Q: What does DFT (PBEsol) give for GaAlAs₂ in Pmc2₁, no. 26 (remark: without LO-TO splitting)?
A: The highest zone-center phonon frequency is 360 cm-1.

Q: What does MACE-MPA-0 (machine-learned potential) give for Mn₃FePt₂Ni₆ in Pmm2, no. 25 (remark: without LO-TO splitting)?
A: The highest zone-center phonon frequency is 254 cm-1.

Task: estimate the r2SCAN meta-GGA result for CdBe₄S₂Se₃ in I4̄m2, no. 119 (remark: without LO-TO splitting).
Answer: highest zone-center phonon frequency 604 cm-1

Q: What does rVV10 give for Pb₄H₆Cl₁₀Si₄ in P1̄, no. 2 (at 1.5 gigapascals) (remark: without LO-TO splitting)?
A: The highest zone-center phonon frequency is 1724 cm-1.